Simulation summary

Formula, Space group, Functional, Excess enthalpy over a mechanical mixture of P3m1 ScInAlN3 and P3m1 YInAlN3 [meV per atom]
monoclinic Al2In2N6ScY, Pm, r²SCAN, 10.15